First-principles data

crystal & symmetry & theory & average volume per atom [Å3/atom] \\
\hline
MgAl6TcSi16O40(O2)4 & P1 & r2SCAN+rVV10 & 12.2 \\